Within r2SCAN+rVV10, C12H10BiI3N2 (space group P-1) is found to have an energy separation ΔE to the next valence band of 0.02 eV.
Within r2SCAN+rVV10, monoclinic BrO5Rb11 (space group C2/m, monoclinic) is found to have an energy separation ΔE to the next valence band of 0.02 eV.
Within r2SCAN+rVV10, orthorhombic rubidium thiocyanate (space group Pnma, orthorhombic) is found to have an energy separation ΔE to the next valence band of 0.00 eV.
Within r2SCAN+rVV10, claudetite I (diarsenic trioxide) is found to have an energy separation ΔE to the next valence band of 0.01 eV.
LiSr2IO6 (space group C2/m) was studied in r²SCAN, where its energy separation ΔE to the next valence band equals 0.01 eV.
monoclinic CsFO2Se (space group P21/m, monoclinic) was studied in r2SCAN+rVV10, where its energy separation ΔE to the next valence band equals 0.08 eV.
Within r²SCAN, rhombohedral AlH6KNa2 (space group R3, rhombohedral) is found to have an energy separation ΔE to the next valence band of 0.00 eV.
La3BeScS7 (space group P63) was studied in r²SCAN, where its energy separation ΔE to the next valence band equals 0.00 eV.
LiBaSbCl6 (space group P312) was studied in r2SCAN+rVV10, where its energy separation ΔE to the next valence band equals 1.21 eV.
monoclinic Cs2Na3O4Tl (space group P21/c, monoclinic) was studied in r²SCAN, where its energy separation ΔE to the next valence band equals 0.00 eV.
orthorhombic Br4Cl3Cs3Pb2 (space group Imm2, orthorhombic) was studied in r2SCAN+rVV10, where its energy separation ΔE to the next valence band equals 0.31 eV.
wolframite-type magnesium tungsten oxide (space group P2/c, monoclinic) was studied in r²SCAN, where its energy separation ΔE to the next valence band equals 0.00 eV.
triclinic Ag9GaS6 (space group P1, triclinic) was studied in r²SCAN, where its energy separation ΔE to the next valence band equals 0.02 eV.
Within r2SCAN+rVV10, 3R-MoSe2 (space group R3m) is found to have an energy separation ΔE to the next valence band of 1.57 eV.
Within r²SCAN, orthorhombic As4K2Zn5 (space group Cmcm, orthorhombic) is found to have an energy separation ΔE to the next valence band of 0.00 eV.
Within r2SCAN+rVV10, monoclinic Cl2GeITl (space group Cm, monoclinic) is found to have an energy separation ΔE to the next valence band of 2.11 eV.